Within HSE06 ΔSCF on r2SCAN+rVV10 geometries, a surface O atom (bonded to 2 Hf; 0.1 Å below the adsorbate-free surface's top heavy atom) beside intact adsorbed SiMe3(NHSiMe3) on clean (001)-oriented monoclinic HfO2 surface (at a coverage of 0.95/nm²) (remark: its lab check passed, but had no case like this; the surface is metastable, as it has a lower form; at best metastable, as a reacted form is lower; a bond of the surface opens) is found to have a core-level O 1s binding energy (from the vacuum level of the adsorbate-free surface, calibrated to one measured line) of 534.86 eV and a core-level O 1s binding-energy shift (relative to the substrate's own line) of -1.18 eV.